Q: What does DFT-r2SCAN give for neutral Vac_Au in Au₃VSe₄ in P4̄3m, cubic (32-atom simulation cell, with respect to the elemental phases)?
A: The energy of formation is -0.2 eV.

Task: estimate the DFT-PBEsol result for the (110) surface of Ta₃Pt₄ in I4/mmm, tetragonal (7.1 Å thick layer).
Answer: surface energy per unit area 2.1 J/m2

Task: estimate the PBEsol+DMFT result for F_O (site 2 of 4) in WTi₂IrO₈ in Cmm2, orthorhombic (12.5% F doping).
Answer: largest lasting magnetic moment of any d shell in the paramagnetic regime 0.075 μB and largest instantaneous d-shell magnetic moment 1.203 μB

Q: What does SevenNet-0 (machine-learned potential) give for the (100) surface of CoSn₄ in P4/nbm, tetragonal (6.2 Å thick layer)?
A: The surface energy per unit area is 0.2 J/m2.

Task: estimate the DFT-HSE06 result for BaCa₃O₄ in Pm3̄m, cubic (remark: doubtful: the cell and its end members may not have kept one structure).
Answer: ΔE_mix vs. Fm3̄m BaO and Fm3̄m CaO 174.0 meV per atom

Task: estimate the DFT-PBEsol result for La₆SbTe₃S₂ in C2/m, monoclinic.
Answer: Debye temperature from elastic constants 240.2 K

Q: What does SevenNet-l3i5 (machine-learned potential) give for SmPdZn in P6̄2m, hexagonal (remark: doubtful: it relaxed to a cell whose proportions differ from the given one's by over 8%)?
A: The formation enthalpy is -0.7 eV/atom.

Task: estimate the HISS result for the (001) surface of Zr₆C₂N in P4₂/mnm, tetragonal (10.0 Å thick layer).
Answer: electronic DOS in a window of about ±0.2 eV centered on the Fermi energy 0.542 states/eV per atom

Task: estimate the MACE-MPA-0 (machine-learned potential) result for Ni₇Al₃ in C2/m, monoclinic.
Answer: cell volume per atom 11 Å^3/atom

Task: estimate the DFT-PBEsol result for HfCoSi₃ in Cmmm, orthorhombic.
Answer: electronic DOS in a window of about ±0.2 eV centered on the Fermi energy 0.276 states/eV per atom

Task: estimate the WC result for neutral V_Cl in a sheet of CoFCl (calculated in a cell of 36 atoms).
Answer: total magnetic moment per cell 35 μB and maximum atom-resolved spin moment 2.470 μB

Task: estimate the DFT-HSE06 result for Ti₂Ta₂C₃ in C2/m, monoclinic (remark: doubtful: it includes the strain energy of another functional's geometry).
Answer: formation enthalpy -0.9 eV/atom

Q: What does vdW-DF-C09 give for Ni_Zn in monoclinic zinc tungsten oxide (sublattice concentration 1/4)?
A: The total magnetic moment per cell is 2 μB and the maximum atom-resolved spin moment is 1.552 μB.

Q: What does DFT-HSE06 give for Rb₃K₃Cd₆AsP₅ in P31m, trigonal?
A: The theoretical density is 3.971 g/cm³, the mean NN distance is 2.912 Å, the lattice parameter a is 7.684 Å, the unit cell dimension c is 10.45 Å, the average distance d_avg from P to the 3 nearest atoms is 2.549 Å and the average distance d_avg from As to the 3 nearest atoms is 2.622 Å.

Q: What does PBEsol+DMFT give for neutral V_Co (next to 6 Co and 6 Pd) in Co₂Pd in P6̄2m, hexagonal (calculated in a cell of 36 atoms)?
A: The largest lasting magnetic moment of any d shell in the paramagnetic regime is 1.498 μB and the largest instantaneous d-shell magnetic moment is 1.853 μB.

Task: estimate the DFT-r2SCAN result for the (11-20) surface of SrMgPd4Sn2 in R-3m (9.0 Å film).
Answer: surface energy per unit area 1.0 J/m2